First-principles data

formula & space group & method & magnetic moment [μB per atom] & experiment \\
\hline
L12 PtNi3 & Pm-3m & LDA & 0.6 & saturation moment per atom = 0.415 μB (Cu3Au type, 0 K, ordered state) \\
B2 MnZn & - & optB88-vdW & 0.0 & - \\
VSnSe4 & P3m1, No. 156 & LDA & 0.2 & - \\
CoFe2O4 & F-43m, No. 216 & PBE & 1.2 & CoFe2O4 (spinel, Fd-3m): saturation moment per atom = 0.529 μB \\